DFT results

| crystal | space group | case | functional | remark | result |
|---|---|---|---|---|---|
| Fe2Pd7 | Fmmm | (010) surface, 11.3 Å film | r2SCAN meta-GGA | - | DOS within ~0.2 eV of EF 0.588 states/eV per atom; degree of spin polarisation around EF -45.72 %; largest single-site spin moment (m_max) 3.583 Bohr magnetons |
| cubic CoCuAl2 | Fm-3m | - | DFT-LDA | - | DOS within ~0.2 eV of EF 0.514 states/eV per atom; average electron speed at the Fermi level 5.552 10⁵ m/s |
| monoclinic IrIn(010) | C2/m | 8.9 Å film | DFT-LDA | - | DOS within ~0.2 eV of EF 0.749 states/eV per atom |
| orthorhombic Au6Ag5Cu(001) | Immm | 12.1 Å film | SG4 | doubtful | DOS within ~0.2 eV of EF 0.318 states/eV per atom |
| Y2CuTe | - | (010)-oriented slab, about 11 Å thick (on the ordered crystal's own axes), with Se for the outermost Te | vdW-DF | - | DOS within ~0.2 eV of EF 0.874 states/eV per atom |
| tetragonal Hf8Sn(101) | I4/mmm | 7.8 Å film | DFT-LDA | - | DOS within ~0.2 eV of EF 1.337 states/eV per atom |
| monoclinic HfZr2MoC4 | C2/m | - | v2-sregTM | - | DOS within ~0.2 eV of EF 0.336 states/eV per atom |
| rhombohedral ScPd3Au3(10-11) | R-3 | 11.8 Å film | DFT-LDA | - | DOS within ~0.2 eV of EF 0.446 states/eV per atom |
| tetragonal FePdP(100) | P4/nmm | 7.2 Å film | DFT (PBEsol) | - | DOS within ~0.2 eV of EF 0.849 states/eV per atom; largest single-site spin moment (m_max) 1.584 Bohr magnetons |
| Ca2MgRh3 | - | (10-10)-oriented slab, about 10 Å thick (on the ordered crystal's own axes), with Sr for the outermost Ca | r2SCAN meta-GGA | - | DOS within ~0.2 eV of EF 0.737 states/eV per atom |
| Sc6Zr2Ag | - | (10-10)-oriented slab, about 15 Å thick (on the ordered crystal's own axes), with Hf for the outermost Sc | BEEF-vdW | - | DOS within ~0.2 eV of EF 1.550 states/eV per atom |
| FeNb2S6 | C2/m | sheet, 1 layer | r2SCAN+rVV10 | - | DOS within ~0.2 eV of EF 0.179 states/eV per atom; degree of spin polarisation around EF -12.52 %; largest single-site spin moment (m_max) 2.537 Bohr magnetons |